Relaxed structures from a DFT study of Mg on Hf's site near the interface of amorphous HfO2 on amorphous SiO2

They can include metastable forms and reference structures, such as a clean host or a free molecule. Learned potentials proposed many of the starting structures, and made any amorphous part.

A periodic cell (Hf39MgO150Si35, charge -1, net moment 1 μB), relaxed in r2SCAN:
225
Lattice="11 0 0 0 11 0 0 0 24.3671" pbc="T T T"
O 6.99 3.736 0.036
O 5.212 10.141 0.02
Mg 3.458 0.032 0.062
Hf 8.032 7.389 0.128
Si 7.924 2.405 0.178
O 0.617 8.885 0.385
O 1.127 3.328 0.537
O 6.929 1.3 0.903
Hf 4.282 7.709 0.909
O 1.7 0.276 1.073
O 9.237 2.847 1.063
Hf 10.585 4.663 1.139
O 6.247 8.01 1.233
O 9.026 8.739 1.387
Hf 10.806 10.439 1.398
O 8.698 5.866 1.49
Hf 7.198 10.062 1.457
O 8.942 0.176 1.883
O 3.964 0.857 1.897
Hf 2.292 2.137 1.976
O 3.135 9.047 2.151
O 0.648 5.89 2.282
O 4.159 3.368 2.513
O 3.466 6.62 2.462
Hf 5.626 1.924 2.663
O 0.121 1.316 2.793
O 5.804 10.749 2.909
Hf 9.217 1.877 3.045
O 7.342 3.017 2.966
O 0.221 9.134 2.954
O 9.813 4.124 3.212
Hf 7.905 4.965 3.188
Hf 1.749 7.684 3.242
O 7.555 9.125 3.295
O 1.491 3.432 3.367
Hf 9.357 8.257 3.369
Hf 3.69 10.45 3.45
O 5.997 5.505 3.644
Hf 4.035 5.077 3.665
O 2.473 0.971 3.845
O 8.166 0.58 4.317
Hf 0.403 5.003 4.295
O 8.353 6.653 4.326
O 10.928 7.106 4.399
O 5.347 1.645 4.615
O 2.222 5.95 4.588
O 2.627 8.735 4.689
Hf 6.654 10.083 4.816
Hf 1.119 1.976 4.934
O 10.002 2.298 5.114
O 4.657 10.136 5.176
O 3.897 3.86 5.324
O 9.303 9.085 5.276
O 7.652 4.404 5.441
O 6.159 8.163 5.446
O 0.289 0.149 5.607
O 4.495 6.274 5.58
Hf 6.563 6.214 5.679
O 1.282 3.86 5.796
Hf 9.21 0.311 6.016
O 10.193 5.282 6.007
Hf 4.128 8.348 6.14
Hf 9.846 7.292 6.182
Hf 4.464 2.172 6.318
Hf 9.106 3.592 6.534
O 2.433 1.61 6.563
Hf 2.763 5.135 6.567
O 7.306 10.623 6.665
O 8.4 1.8 7.117
O 8.068 6.78 7.053
O 0.469 8.018 7.131
Hf 0.86 10.053 7.126
O 2.791 9.684 7.386
O 4.895 0.528 7.525
O 3.182 6.987 7.476
O 5.935 2.853 7.577
O 9.84 10.276 7.705
O 3.428 3.655 7.928
O 5.099 8.725 7.907
O 0.02 3.017 7.984
O 1.258 5.495 8.02
O 5.838 5.738 8.062
Hf 6.791 0.939 8.192
O 8.816 4.219 8.449
Hf 1.839 2.207 8.454
O 0.911 0.414 8.615
Hf 1.681 7.403 8.788
Hf 7.799 5.999 8.923
Hf 4.036 10.31 8.947
Hf 5.125 3.974 9.213
Hf 10.834 4.601 9.206
O 9.786 6.454 9.284
Hf 4.911 7.334 9.327
O 3.327 1.246 9.489
O 8.449 1.075 9.614
O 0.427 8.911 9.609
O 6.124 10.42 9.58
O 3.198 8.452 9.685
Hf 10.133 10.741 9.674
O 6.949 7.553 9.815
O 3.811 5.747 9.915
O 5.971 2.165 10.036
O 1.401 3.514 10.249
O 6.893 4.582 10.168
Hf 7.988 2.861 10.545
O 1.086 6.254 10.496
O 9.069 9.238 10.633
O 9.845 3.668 10.868
Hf 10.413 7.639 10.902
O 4.006 3.61 10.996
Hf 7.071 9.328 10.975
O 10.868 0.88 11.068
O 3.905 10.556 11.245
O 5.145 8.301 11.292
Hf 4.21 1.643 11.362
Hf 2.598 5.035 11.416
Hf 0.284 2.585 11.85
O 8.994 6.624 11.961
Si 4.191 9.277 12.187
O 7.342 10.852 12.174
O 2.381 1.865 12.315
O 7.862 2.395 12.417
O 0.36 7.923 12.582
O 5.432 1.544 12.895
O 1.015 4.328 12.95
Si 6.995 1.162 13.039
O 3.481 5.888 12.973
O 7.273 8.212 13.011
O 2.935 8.671 13.003
Si 8.41 7.071 13.373
O 5.206 9.734 13.405
O 0.317 1.881 13.738
Si 1.85 1.418 13.813
O 1.994 10.849 13.995
Si 0.072 7.622 14.129
O 7.718 5.896 14.238
Si 6.153 8.67 14.155
O 9.628 4.16 14.263
Si 4.309 6.037 14.342
O 9.473 7.829 14.345
Si 0.23 4.561 14.395
O 5.345 7.305 14.4
Si 2.33 9.339 14.364
O 7.415 0.912 14.585
O 5.068 4.616 14.585
O 0.423 6.142 14.631
O 2.78 2.186 14.87
O 1.006 8.64 14.955
Si 8.411 4.763 15.174
O 7.006 9.389 15.332
O 3.43 9.309 15.549
O 3.436 6.286 15.705
O 7.213 3.821 15.769
O 0.693 3.878 15.786
Si 7.62 10.863 15.775
Si 5.591 3.927 15.962
O 4.921 2.476 16.271
O 9.165 10.916 16.294
Si 3.369 2.023 16.363
O 9.175 5.41 16.444
O 3.066 0.53 16.87
O 0.263 1.455 16.867
Si 3.343 9.961 17.024
O 6.786 0.312 17.082
Si 0.862 2.969 17.105
O 5.043 4.853 17.198
Si 4.16 6.228 17.163
O 2.467 2.937 17.357
O 5.254 7.398 17.404
Si 9.954 0.702 17.483
O 4.727 9.874 17.77
O 2.317 9.103 17.926
Si 8.905 5.764 17.991
O 7.544 6.56 18.098
O 9.092 1.885 18.217
Si 6.137 10.401 18.23
O 3.046 6.505 18.304
O 0.126 3.517 18.452
O 10.11 6.667 18.545
Si 6.397 7.549 18.543
O 6.996 9.057 18.526
O 10.31 10.664 18.677
O 8.697 4.412 18.842
Si 2.566 7.908 19.007
Si 9.66 3.151 19.074
O 5.921 0.26 19.558
O 1.192 7.629 19.732
Si 10.648 7.297 19.927
O 5.873 7.139 20.021
O 3.633 8.421 20.123
Si 9.836 10.284 20.188
O 9.893 8.68 20.314
O 8.326 10.755 20.503
O 9.655 2.86 20.679
Si 6.939 0.532 20.765
O 7.167 2.119 20.805
Si 4.703 7.619 21.047
O 10.462 6.216 21.118
O 10.784 0.064 21.244
Si 8.336 2.86 21.635
O 3.91 6.367 21.679
O 7.815 4.341 21.983
O 6.235 0.057 22.129
O 5.391 8.568 22.17
O 1.198 1.972 22.487
Si 0.571 0.463 22.593
O 5.19 4.306 22.598
O 1.043 7.579 22.594
Si 10.68 6.668 22.673
O 2.574 4.284 22.794
O 1.749 10.317 22.767
Si 3.894 5.256 22.869
O 8.495 2.048 23.046
Si 6.679 4.678 23.103
O 9.416 7.523 23.136
Si 6.059 9.753 23.059
Si 2.005 2.951 23.521
O 6.804 6.212 23.485
Si 1.595 8.806 23.499
O 10.767 5.416 23.709
O 7.479 9.364 23.758
O 10.683 0.396 23.943
O 3.133 8.608 23.901
O 3.135 2.064 24.257
O 4.03 6.002 24.284

A periodic cell (Hf39MgO150Si35), relaxed in r2SCAN:
225
Lattice="11 0 0 0 11 0 0 0 24.3671" pbc="T T T"
O 6.996 3.811 0.048
Hf 8.025 7.372 0.115
O 5.312 10.111 0.06
Si 7.868 2.434 0.167
O 2.024 0.872 0.315
O 0.901 9.062 0.476
Mg 3.487 10.532 0.454
O 1.109 3.349 0.57
O 6.823 1.366 0.872
Hf 4.304 7.659 0.884
O 9.2 2.851 1.054
Hf 10.531 4.663 1.147
O 6.253 7.949 1.24
Hf 10.583 10.385 1.264
O 9.054 8.783 1.355
Hf 7.124 10.05 1.438
O 8.702 5.894 1.524
O 8.791 0.214 1.853
O 3.892 0.875 1.972
Hf 2.205 2.111 2.07
O 3.268 9.184 2.056
O 0.643 5.872 2.278
O 0.148 1.129 2.374
O 4.08 3.391 2.52
O 3.456 6.68 2.457
Hf 5.591 1.94 2.657
O 0.178 9.122 2.911
O 5.8 10.775 2.926
Hf 9.256 1.856 3.003
O 7.373 2.961 2.994
O 9.81 4.104 3.205
Hf 7.9 4.934 3.223
Hf 1.7 7.701 3.212
O 7.542 9.103 3.261
O 1.351 3.319 3.441
Hf 9.345 8.24 3.365
O 5.999 5.495 3.644
Hf 3.686 10.464 3.555
Hf 4.038 5.116 3.671
O 2.358 0.935 3.884
O 8.23 0.562 4.311
Hf 0.402 4.996 4.309
O 8.365 6.638 4.337
O 10.947 7.116 4.395
O 5.292 1.666 4.61
O 2.223 5.951 4.558
O 2.694 8.755 4.596
Hf 6.694 10.073 4.812
Hf 1.176 1.992 5.124
O 10.073 2.268 5.069
O 4.705 10.154 5.233
O 3.902 3.881 5.32
O 9.29 9.08 5.266
O 7.67 4.398 5.435
O 6.179 8.159 5.444
O 4.503 6.29 5.58
O 0.336 0.144 5.72
Hf 6.579 6.216 5.708
O 1.313 3.913 5.835
Hf 9.246 0.287 6.025
O 10.2 5.285 5.995
Hf 9.862 7.297 6.188
Hf 4.149 8.361 6.152
Hf 4.513 2.225 6.359
Hf 9.129 3.581 6.536
O 2.497 1.648 6.648
Hf 2.793 5.159 6.588
O 7.322 10.635 6.658
O 8.443 1.793 7.104
O 8.086 6.797 7.056
O 0.486 8.007 7.136
Hf 0.851 10.041 7.267
O 2.807 9.722 7.379
O 4.928 0.564 7.539
O 3.185 7.016 7.472
O 5.993 2.883 7.597
O 9.813 10.286 7.756
O 3.472 3.69 7.942
O 5.118 8.738 7.906
O 0.04 3.025 7.958
O 1.286 5.493 8.039
O 5.862 5.762 8.059
Hf 6.825 0.948 8.199
O 8.833 4.248 8.416
Hf 1.861 2.239 8.539
O 0.902 0.463 8.7
Hf 1.702 7.395 8.816
Hf 7.821 6.025 8.936
Hf 4.071 10.329 8.952
Hf 5.146 3.999 9.244
Hf 10.835 4.608 9.201
O 9.813 6.471 9.271
Hf 4.931 7.355 9.341
O 3.357 1.261 9.499
O 8.457 1.118 9.631
O 0.446 8.931 9.578
O 6.153 10.435 9.581
O 3.216 8.476 9.677
Hf 10.107 10.796 9.727
O 6.968 7.583 9.814
O 3.826 5.775 9.928
O 5.979 2.192 10.06
O 6.917 4.612 10.18
O 1.396 3.522 10.259
O 1.099 6.265 10.511
Hf 7.975 2.881 10.598
O 9.084 9.267 10.662
O 9.841 3.692 10.864
Hf 10.42 7.662 10.899
O 4.006 3.631 11.004
Hf 7.079 9.344 11.005
O 10.83 0.905 11.144
O 3.929 10.574 11.245
O 5.153 8.317 11.29
Hf 4.203 1.661 11.39
Hf 2.608 5.06 11.452
Hf 0.272 2.623 11.89
O 8.983 6.646 11.922
Si 4.196 9.29 12.191
O 7.342 10.883 12.185
O 2.369 1.891 12.321
O 7.853 2.421 12.464
O 0.359 7.91 12.58
O 5.42 1.563 12.912
O 1.037 4.357 12.965
O 3.504 5.906 12.993
O 7.267 8.215 13.009
O 2.923 8.69 12.98
Si 6.981 1.179 13.071
Si 8.402 7.062 13.348
O 5.212 9.734 13.41
Si 1.852 1.438 13.828
O 0.325 1.927 13.773
O 1.973 10.864 13.964
Si 0.065 7.622 14.131
O 7.717 5.871 14.192
Si 6.16 8.675 14.171
O 9.653 4.172 14.27
O 9.463 7.809 14.327
Si 2.305 9.355 14.341
Si 0.252 4.575 14.424
Si 4.325 6.04 14.373
O 5.358 7.311 14.432
O 7.363 0.927 14.619
O 5.078 4.615 14.604
O 0.445 6.157 14.651
O 2.806 2.18 14.878
O 0.978 8.669 14.938
Si 8.42 4.773 15.168
O 7.024 9.396 15.334
O 3.402 9.313 15.518
O 3.442 6.278 15.728
O 7.229 3.833 15.78
O 0.715 3.894 15.813
Si 7.644 10.866 15.784
Si 5.605 3.916 15.977
O 9.213 10.956 16.201
O 4.951 2.453 16.272
Si 3.394 2.012 16.374
O 9.177 5.461 16.42
O 3.07 0.523 16.881
O 0.305 1.454 16.867
Si 3.356 9.952 16.999
Si 0.895 2.968 17.124
O 6.893 0.276 17.15
O 5.034 4.823 17.217
Si 4.144 6.194 17.197
Si 9.977 0.697 17.437
O 2.502 2.939 17.364
O 5.234 7.357 17.471
O 4.788 9.855 17.637
O 2.359 9.092 17.93
Si 8.925 5.773 17.98
O 7.556 6.55 18.118
O 9.131 1.872 18.203
Si 6.146 10.368 18.239
O 3.01 6.472 18.321
O 0.16 3.502 18.476
O 10.132 6.67 18.549
Si 6.391 7.502 18.594
O 6.961 9.016 18.604
O 10.261 10.588 18.583
O 8.726 4.404 18.799
Si 2.574 7.897 19.014
Si 9.678 3.142 19.064
O 5.838 0.232 19.552
O 1.201 7.672 19.771
Si 10.654 7.317 19.928
O 5.885 7.054 20.071
O 3.669 8.389 20.117
Si 9.784 10.282 20.108
O 9.877 8.684 20.323
O 8.262 10.731 20.409
Si 6.893 0.514 20.729
O 9.619 2.875 20.672
O 7.129 2.099 20.782
O 10.694 0.159 21.106
O 10.483 6.235 21.126
Si 4.704 7.572 21.061
Si 8.29 2.859 21.607
O 3.87 6.334 21.69
O 7.761 4.345 21.941
O 6.241 0.024 22.118
O 5.388 8.527 22.191
Si 0.43 0.372 22.526
O 1.018 1.935 22.503
O 1.558 10.168 22.533
O 5.163 4.284 22.627
Si 10.694 6.602 22.694
O 2.566 4.177 22.808
O 1.098 7.438 22.766
Si 3.852 5.212 22.866
O 8.431 2.078 23.038
Si 6.082 9.722 23.039
Si 6.66 4.696 23.081
O 9.486 7.507 23.207
O 6.788 6.24 23.439
Si 1.637 8.802 23.442
Si 1.805 2.933 23.492
O 10.705 5.3 23.669
O 7.498 9.317 23.739
O 10.489 0.175 23.812
O 3.204 8.678 23.842
O 2.994 1.928 24.216
O 3.956 5.966 24.28

A periodic cell (Hf39MgO150Si35, charge +2), relaxed in r2SCAN:
225
Lattice="11 0 0 0 11 0 0 0 24.3671" pbc="T T T"
O 5.239 10.144 0.016
O 6.957 3.492 0.09
Hf 8.089 7.376 0.087
Mg 3.371 10.904 0.096
Si 8.075 2.307 0.218
O 0.776 8.588 0.4
O 1.214 3.354 0.537
Hf 4.294 7.585 0.87
O 7.351 1.094 1.108
O 9.328 2.898 1.113
Hf 10.642 4.658 1.114
Hf 10.901 10.259 1.178
O 1.633 0.254 1.291
O 6.233 7.975 1.29
O 8.971 8.911 1.367
Hf 7.016 9.914 1.445
O 8.777 5.959 1.532
O 4.035 0.858 1.891
Hf 2.394 2.07 1.885
O 3.209 8.97 2.097
O 0.667 5.855 2.329
O 9.793 0.352 2.443
O 3.476 6.525 2.41
O 4.165 3.348 2.594
Hf 5.66 1.903 2.759
O 0.413 2.142 2.902
O 0.268 9.013 2.861
O 5.731 10.71 2.948
O 7.333 3.108 2.97
Hf 9.16 2.052 3.158
Hf 7.914 5.095 3.197
Hf 1.765 7.622 3.157
O 1.254 3.301 3.337
O 9.773 4.202 3.306
O 7.563 9.211 3.318
Hf 9.385 8.364 3.383
Hf 3.62 10.421 3.426
Hf 4.096 5.097 3.703
O 6.023 5.589 3.692
O 2.493 1.021 3.899
O 8.035 0.686 4.329
Hf 0.308 5.106 4.367
O 8.386 6.74 4.357
O 10.935 7.148 4.439
O 2.223 5.879 4.54
O 2.657 8.686 4.613
O 5.397 1.672 4.678
Hf 6.579 10.119 4.843
Hf 1.168 1.919 5.102
O 10.005 2.275 5.146
O 4.575 10.186 5.188
O 3.829 3.825 5.315
O 9.324 9.174 5.275
O 6.097 8.193 5.446
O 7.658 4.467 5.494
O 4.477 6.25 5.609
O 0.297 0.146 5.692
O 1.263 3.889 5.769
Hf 6.552 6.242 5.764
Hf 9.185 0.314 6.009
O 10.171 5.334 6.076
Hf 4.081 8.373 6.136
Hf 9.816 7.354 6.204
Hf 4.461 2.198 6.369
Hf 9.095 3.602 6.588
Hf 2.777 5.156 6.591
O 2.441 1.627 6.662
O 7.281 10.645 6.674
O 8.38 1.812 7.124
O 8.053 6.871 7.087
O 0.452 8.038 7.142
Hf 0.808 10.065 7.275
O 2.756 9.718 7.408
O 4.898 0.544 7.547
O 3.161 7.017 7.466
O 5.929 2.875 7.602
O 9.771 10.349 7.748
O 0.03 3.082 7.912
O 3.436 3.68 7.934
O 5.067 8.752 7.917
O 1.271 5.501 8.014
O 5.861 5.775 8.043
Hf 6.791 0.979 8.245
O 8.807 4.245 8.479
Hf 1.835 2.251 8.557
O 0.85 0.497 8.704
Hf 1.669 7.41 8.796
Hf 7.809 6.052 8.955
Hf 4.035 10.312 8.984
Hf 10.823 4.646 9.224
Hf 5.118 4.011 9.257
O 9.808 6.497 9.259
Hf 4.911 7.348 9.353
O 3.346 1.26 9.488
O 8.44 1.155 9.636
O 0.428 8.963 9.561
O 6.125 10.437 9.593
O 3.188 8.46 9.684
Hf 10.065 10.821 9.744
O 6.944 7.599 9.814
O 3.823 5.756 9.911
O 5.97 2.202 10.049
O 6.872 4.644 10.19
O 1.372 3.519 10.251
O 1.078 6.263 10.489
Hf 7.97 2.933 10.593
O 9.062 9.271 10.655
O 9.843 3.713 10.874
Hf 10.421 7.688 10.907
O 3.98 3.62 11.002
Hf 7.062 9.338 11.03
O 10.809 0.909 11.156
O 3.901 10.565 11.246
O 5.129 8.311 11.286
Hf 4.186 1.656 11.407
Hf 2.592 5.058 11.456
Hf 0.256 2.623 11.914
O 8.991 6.656 11.904
O 7.357 10.928 12.132
Si 4.189 9.288 12.203
O 2.353 1.873 12.322
O 7.845 2.464 12.454
O 0.372 7.936 12.576
O 5.426 1.567 12.904
O 1.057 4.348 12.958
O 3.499 5.922 12.96
O 7.287 8.228 12.994
O 2.946 8.685 13.027
Si 6.995 1.204 13.051
Si 8.419 7.067 13.341
O 5.246 9.748 13.377
Si 1.851 1.425 13.842
O 0.32 1.907 13.781
O 1.995 10.856 13.994
Si 0.084 7.636 14.133
O 9.668 4.175 14.214
O 7.727 5.871 14.166
Si 6.171 8.677 14.159
Si 4.329 6.047 14.338
O 9.48 7.814 14.317
Si 0.26 4.583 14.416
O 5.365 7.314 14.382
Si 2.338 9.354 14.393
O 7.416 0.911 14.574
O 5.072 4.617 14.556
O 0.461 6.162 14.627
O 2.8 2.187 14.877
O 1.004 8.661 14.961
Si 8.421 4.746 15.119
O 7.032 9.389 15.322
O 3.448 9.327 15.565
O 7.227 3.796 15.699
O 3.454 6.297 15.694
O 0.707 3.891 15.798
Si 7.636 10.867 15.768
Si 5.612 3.925 15.93
O 4.943 2.481 16.258
O 9.182 10.94 16.256
Si 3.394 2.03 16.376
O 9.162 5.394 16.397
O 3.104 0.537 16.891
O 0.29 1.456 16.864
O 6.786 0.31 17.06
Si 0.883 2.972 17.116
Si 4.193 6.232 17.146
Si 3.364 9.967 17.052
O 5.089 4.867 17.165
O 2.489 2.948 17.359
O 5.29 7.408 17.372
Si 9.982 0.685 17.463
O 4.74 9.862 17.82
O 2.331 9.103 17.939
Si 8.906 5.721 17.952
O 7.566 6.549 18.091
Si 6.167 10.406 18.228
O 9.131 1.839 18.254
O 3.093 6.508 18.298
O 0.14 3.515 18.457
O 10.133 6.601 18.492
Si 6.432 7.557 18.52
O 7.035 9.063 18.511
O 10.315 10.579 18.6
O 8.692 4.372 18.806
Si 2.568 7.893 19.001
Si 9.679 3.134 19.076
O 5.994 0.284 19.547
O 1.189 7.581 19.703
Si 10.645 7.24 19.871
O 5.886 7.153 19.993
Si 9.871 10.217 20.118
O 3.604 8.383 20.162
O 9.872 8.61 20.267
O 8.4 10.751 20.519
O 9.693 2.876 20.692
Si 7.003 0.514 20.766
O 7.216 2.097 20.899
Si 4.702 7.559 21.023
O 10.455 6.159 21.076
O 10.922 10.951 21.113
O 3.958 6.258 21.627
Si 8.41 2.838 21.683
O 7.877 4.299 22.116
O 6.268 10.985 22.102
O 5.368 8.478 22.198
O 1.094 7.503 22.503
Si 0.496 0.332 22.564
O 1.071 1.867 22.587
O 5.229 4.223 22.645
Si 10.72 6.6 22.612
O 2.601 4.146 22.706
Si 3.901 5.145 22.809
O 1.744 10.256 22.864
Si 6.042 9.7 23.023
O 8.64 2.012 23.088
O 9.486 7.479 23.137
Si 6.701 4.545 23.213
Si 1.671 8.681 23.437
Si 1.992 2.865 23.49
O 10.813 5.377 23.689
O 6.834 6.06 23.709
O 7.436 9.257 23.742
O 10.458 0.057 23.762
O 3.215 8.549 23.847
O 3.112 1.949 24.223
O 3.962 5.914 24.225

A periodic cell (Hf39MgO150Si35, charge +3, net moment 1 μB), relaxed in r2SCAN:
225
Lattice="11 0 0 0 11 0 0 0 24.3671" pbc="T T T"
O 7.026 3.796 0.048
Hf 8.08 7.423 0.129
O 5.24 10.079 0.086
Mg 3.469 10.98 0.119
Si 7.913 2.43 0.168
O 0.547 8.816 0.296
O 1.113 3.313 0.6
O 6.888 1.336 0.892
Hf 4.315 7.776 0.917
O 1.671 0.168 1.08
O 9.223 2.858 1.079
Hf 10.557 4.644 1.125
O 6.301 7.986 1.252
O 9.063 8.832 1.39
Hf 10.708 10.495 1.422
O 8.723 5.941 1.539
Hf 7.178 10.074 1.458
O 8.879 0.237 1.917
O 3.945 0.851 1.931
Hf 2.253 2.079 1.997
O 3.163 9.066 2.199
O 0.651 5.842 2.299
O 4.116 3.384 2.504
O 3.483 6.644 2.455
Hf 5.603 1.953 2.614
O 0.094 1.292 2.774
O 0.261 9.106 2.873
O 5.811 10.751 2.941
O 7.327 3.03 2.984
Hf 9.179 1.913 3.081
O 9.796 4.114 3.227
Hf 7.892 4.991 3.192
Hf 1.794 7.694 3.278
O 7.555 9.109 3.288
Hf 9.363 8.245 3.362
O 1.481 3.373 3.504
Hf 3.728 10.454 3.505
Hf 4.046 5.097 3.641
O 5.997 5.524 3.67
O 2.421 0.899 3.846
Hf 0.381 5.025 4.256
O 8.375 6.652 4.347
O 8.158 0.581 4.363
O 10.953 7.134 4.396
O 5.297 1.682 4.572
O 2.232 5.922 4.602
O 2.699 8.729 4.717
Hf 6.686 10.076 4.829
Hf 1.09 1.861 4.966
O 10.008 2.267 5.127
O 3.891 3.892 5.324
O 9.28 9.089 5.273
O 4.69 10.2 5.275
O 7.647 4.408 5.461
O 6.168 8.177 5.486
O 4.498 6.307 5.602
O 0.284 0.084 5.676
Hf 6.577 6.213 5.724
O 1.312 3.835 5.81
O 10.231 5.269 5.98
Hf 9.21 0.298 6.058
Hf 9.866 7.296 6.179
Hf 4.162 8.38 6.182
Hf 4.458 2.216 6.261
O 2.464 1.602 6.544
Hf 9.115 3.596 6.528
Hf 2.861 5.215 6.597
O 7.264 10.656 6.714
O 8.104 6.784 7.06
O 0.487 8.028 7.123
O 8.442 1.806 7.164
Hf 0.838 10.054 7.262
O 2.774 9.652 7.482
O 4.86 0.502 7.56
O 5.919 2.771 7.595
O 3.292 7 7.568
O 0.147 3.105 7.784
O 9.819 10.302 7.773
O 3.467 3.682 7.912
O 1.302 5.535 7.953
O 5.893 5.727 8.04
O 5.124 8.772 7.974
Hf 6.859 0.961 8.269
O 8.898 4.234 8.436
Hf 1.902 2.228 8.451
O 0.907 0.498 8.707
Hf 1.698 7.419 8.789
Hf 7.854 6.013 8.939
Hf 4.036 10.211 9.065
Hf 5.159 3.966 9.246
Hf 10.887 4.632 9.175
O 9.855 6.472 9.245
O 3.491 1.232 9.379
Hf 4.948 7.295 9.352
O 0.46 8.943 9.587
O 6.145 10.442 9.627
O 8.482 1.112 9.652
O 6.978 7.561 9.805
O 3.213 8.399 9.754
Hf 10.127 10.766 9.761
O 3.897 5.7 9.945
O 6.03 2.175 10.065
O 1.428 3.466 10.186
O 6.936 4.588 10.16
O 1.122 6.21 10.448
Hf 8.034 2.894 10.612
O 9.1 9.234 10.669
O 9.912 3.673 10.83
Hf 10.438 7.637 10.904
O 4.016 3.569 10.989
Hf 7.099 9.309 11.03
O 10.833 0.851 11.199
O 5.165 8.313 11.278
O 3.882 10.548 11.258
Hf 4.281 1.623 11.387
Hf 2.638 5.023 11.446
Hf 0.335 2.589 11.853
O 8.981 6.626 11.884
Si 4.2 9.26 12.206
O 7.381 10.883 12.161
O 2.423 1.853 12.298
O 7.903 2.423 12.468
O 0.414 7.819 12.564
O 5.474 1.554 12.907
O 1.056 4.314 12.952
O 3.517 5.879 12.97
O 7.29 8.205 12.998
O 2.954 8.646 13.015
Si 7.043 1.172 13.071
Si 8.419 7.036 13.327
O 5.241 9.731 13.388
Si 1.915 1.405 13.814
O 0.383 1.905 13.755
O 2.003 10.831 13.956
Si 0.1 7.574 14.124
O 7.725 5.853 14.168
Si 6.178 8.662 14.163
O 9.667 4.165 14.263
O 9.497 7.77 14.289
Si 0.269 4.541 14.421
Si 4.336 6.032 14.353
O 5.362 7.303 14.396
Si 2.325 9.325 14.365
O 7.435 0.896 14.605
O 5.092 4.614 14.595
O 0.488 6.116 14.657
O 2.858 2.137 14.875
O 0.988 8.642 14.93
Si 8.436 4.772 15.16
O 7.032 9.37 15.332
O 3.411 9.303 15.556
O 3.448 6.285 15.706
O 0.722 3.83 15.793
O 7.249 3.832 15.775
Si 7.635 10.842 15.795
Si 5.633 3.933 15.971
O 4.973 2.487 16.292
O 9.177 10.89 16.298
Si 3.429 2.015 16.387
O 9.17 5.481 16.415
O 3.182 0.522 16.92
O 0.307 1.405 16.88
Si 3.35 9.94 17.038
O 6.768 0.285 17.084
Si 0.894 2.925 17.122
O 5.062 4.861 17.208
Si 4.161 6.222 17.164
O 2.502 2.918 17.358
O 5.311 7.365 17.38
Si 9.975 0.675 17.481
O 4.756 9.737 17.748
Si 8.913 5.758 17.981
O 2.298 9.13 17.952
O 9.108 1.865 18.192
O 7.525 6.505 18.159
Si 6.138 10.363 18.23
O 3.085 6.561 18.316
O 0.157 3.475 18.463
O 7.036 9.043 18.522
O 10.079 6.694 18.564
Si 6.424 7.548 18.571
O 10.288 10.635 18.685
O 8.733 4.389 18.797
Si 2.542 7.938 19.032
Si 9.677 3.122 19.056
O 5.848 0.211 19.553
O 1.174 7.604 19.749
Si 10.618 7.321 19.94
O 5.844 7.193 20.036
O 3.589 8.453 20.172
Si 9.773 10.299 20.186
O 9.898 8.704 20.376
O 8.243 10.708 20.484
O 9.625 2.832 20.661
Si 6.867 0.499 20.758
O 7.116 2.079 20.82
Si 4.659 7.618 21.06
O 10.649 0.159 21.247
O 10.408 6.263 21.16
Si 8.307 2.827 21.608
O 3.869 6.339 21.642
O 7.796 4.316 21.941
O 6.167 0.011 22.133
O 5.312 8.51 22.264
O 1.142 1.986 22.534
Si 0.485 0.489 22.569
O 1.181 7.481 22.603
O 1.623 10.289 22.641
O 5.199 4.362 22.663
Si 10.755 6.657 22.69
O 2.582 4.28 22.887
Si 3.88 5.283 22.876
O 8.479 2.051 23.049
Si 6.715 4.703 23.083
Si 6.043 9.717 23.069
O 9.659 7.677 23.297
O 6.954 6.248 23.417
Si 1.599 8.825 23.378
Si 1.981 2.937 23.562
O 10.743 5.385 23.698
O 7.482 9.348 23.75
O 10.652 0.36 23.96
O 3.065 8.799 24.007
O 4.03 6.14 24.237
O 3.072 2.001 24.304
